First-principles data

triclinic NaGdCl4 [P-1, triclinic] was studied in r2SCAN+U, at the ground state's structure, where its estimated EC − E_5d(Ce³⁺) equals 0.66 eV.
Ra on Y's site in Y2Mo4O15 [P21/c] was studied in the study of a defect (r2SCAN, against HSE06's band edges, with one trapped carrier's self-interaction removed), where its defect formation energy at mid-gap under the most favorable growth conditions equals 2.28 eV.
Within r2SCAN+rVV10, tetragonal Ti3Re2Ag [P4/mmm, tetragonal] is found to have an incompressibility of 178 GPa.
rock-salt ScN [Fm-3m, cubic] was studied in HSE06, where its calculated Eg (direct) equals 2.01 eV. In the lab, it shows a smallest direct gap of 2.1 eV (rock-salt).
Sc2MgN [P63/mmc] was studied in r2SCAN, where its shear modulus equals 39 GPa and its E-modulus equals 101 GPa.
Within r2SCAN, the (0001) surface plane of telluronevskite (Bi3TeSe2) is found to have a WF of 4.45 eV.
NaBa3BiO6 [R-3c] was studied in r2SCAN, where its magnetic moment per atom equals 0.00 μB/atom.
Within HSE06, Rb2ZnGeTe4 [C2/c] is found to have a magnetic moment per atom of 0.00 μB/atom.
Within PBEsol, tetragonal La11Au12Bi16Sb [P-4, tetragonal] is found to have a shear modulus of 36 GPa and an E-modulus of 93 GPa.
orthorhombic GaTeI [Pnma, orthorhombic] was studied in r2SCAN+rVV10, where its shear modulus equals 11 GPa and its E-modulus equals 28 GPa.
Within r2SCAN, orthorhombic VAs [Cmcm, orthorhombic] is found to have an atomic volume of 16.4 Å^3/atom.
spinel ZnFe2O4 was studied in r2SCAN, where its ρ equals 5.36 g/cm^3, its formation energy ΔEcp relative to the most competing phases equals 30 meV per atom and its cohesive energy equals 4.81 eV per atom. In experiments on it, the density is 5.29 g/cm³ (spinel).
rhombohedral CaTi(BO3)2 [R-3, rhombohedral] was studied in a fit to the RPA's screening (on r2SCAN's bands), where its range-separation parameter μ equals 1.43 Å⁻¹.
Within r2SCAN, harmonic, Mg16Ge7Si8CN32 [Cm] is found to have a lowest zone-centre optical mode frequency calculated with r2SCAN (negative if imaginary) of 137 cm⁻¹, a frequency of the top phonon branch at Γ at the r2SCAN level, ignoring LO-TO splitting of 959 cm⁻¹, an ω_min at cell-doubling q-points (r2SCAN, negative if imaginary) of 69 cm⁻¹, a most negative vibrational frequency with the r2SCAN meta-GGA (0 if all frequencies are real) of 0 cm⁻¹, a highest phonon frequency calculated with r2SCAN of 995 cm⁻¹ and a mode-averaged phonon frequency ω_avg from the r2SCAN meta-GGA of 494 cm⁻¹.
tetragonal Y(CO3)2 [I-42d, tetragonal] was studied in r2SCAN, where its ΔEf equals -1.99 eV per atom.
Ruddlesden-Popper Sr3Mo2O7 was studied in r2SCAN, where its calculated band-gap energy equals 0.00 eV.
CuZn2GaTe4 [I-4] was studied in r2SCAN+rVV10, where its Wulff shape elongation equals 1 and its Wulff-shape surface energy Σγ_hkl A_hkl/ΣA_hkl equals 0.50 J/m^2.
Within r2SCAN, hexagonal La12Ni23Rh36Be [P-6m2, hexagonal] is found to have an incompressibility of 175 GPa.
Within r2SCAN, cubic Nb6GaSn [Pm-3, cubic] is found to have a ρ of 8.63 g/cm^3, a formation energy ΔEcp relative to the most competing phases of 38 meV per atom, a cohesive energy of 5.80 eV per atom and a N(EF) of 1.16 per eV per atom.
Within DD-RSH-CAM with spin-orbit coupling, monoclinic Na5Hf2F13 [C2/m, monoclinic] is found to have a calculated band-gap energy of 13.54 eV.
hexagonal Y2AgSe [P6_3/mmc, hexagonal] was studied in r2SCAN, where its atomic volume equals 25.4 Å^3/atom.
Within r2SCAN, tetragonal Sc4O5 (100) [I4/m, tetragonal] is found to have a surface energy per unit area of 1.35 J/m^2.
rhombohedral Li3Sc5Te8 [R-3m, rhombohedral] was studied in r2SCAN, where its calculated band-gap energy equals 0.00 eV.
Ni5O6 [C2/m] was studied in r2SCAN, where its calculated band-gap energy equals 0.13 eV.